Calculated properties

r²SCAN+rVV10 gives TiCl4 adsorbed on GaAs(100)-(2×2), ending in As dimers with one H each (coverage 0.78 per nm², intact) a shortest bond from adsorbate Ti to surface As of 2.65 Å and a largest change in Ti-Cl bond length on adsorption of 0.150 Å.